Compound; System; Method; Remark; Result
vitreous LaAlO3; reaction Al-O + HCl → Al-Cl + H-O of one molecule with one Al-O bond, at one 1.79 Å bond picked as typical, with the attacked Al bonded to 4 O, and the leaving O to 2 Al and 1 La at angles of 93° and 126° to the bond, in the product; r2SCAN+rVV10; "a learned potential made the glass; other bonds change too; the molecule falls apart with no barrier; the attacked bond doesn't fully break"; "net atomic charge on the attacked Al (Bader) 2.47 e; q_Bader(leaving O) -1.54 e; AIM charge on the chlorine atom from the reactant molecule -0.78 e; Bader charge of the transferred hydrogen 0.64 e"
vitreous Al3O3N; reaction Al-N + NH3 → Al-NH2 + H-N of one molecule with one Al-N bond, at one 1.88 Å bond picked for a low transition state and for a low product, with the attacked Al bonded to 4 O and 1 N, and the leaving N to 4 Al at angles of 89°, 109° and 110° to the bond, at the transition state; r2SCAN+rVV10; "a learned potential made the glass; other bonds change too; the attacked bond doesn't fully break"; "net atomic charge on the attacked Al (Bader) 2.50 e; q_Bader(leaving N) -2.19 e; AIM charge on the nitrogen atom from the reactant molecule -1.53 e; Bader charge of the transferred hydrogen 0.41 e"
vitreous Al2SiO5; reaction Al-O + HCl → Al-Cl + H-O of one molecule with one Al-O bond, at one 1.91 Å bond picked as typical, with the attacked Al bonded to 6 O, and the leaving O to 3 Al at angles of 95° and 164° to the bond, before the molecule comes; r2SCAN+rVV10; a learned potential made the glass; "net atomic charge on the attacked Al (Bader) 2.53 e; q_Bader(leaving O) -1.64 e"
amorphous HfAl2O5; reaction Al-O + H2 → Al-H + H-O of one molecule with one Al-O bond, at one 1.79 Å bond picked as typical, with the attacked Al bonded to 4 O, and the leaving O to 1 Al and 2 Hf at angles of 120° and 128° to the bond, at the transition state; r2SCAN+rVV10; "a learned potential made the glass; other bonds change too; the attacked bond doesn't fully break"; "net atomic charge on the attacked Al (Bader) 2.49 e; q_Bader(leaving O) -1.38 e; AIM charge on the attacking hydrogen atom from the reactant molecule -0.64 e; Bader charge of the transferred hydrogen 0.51 e"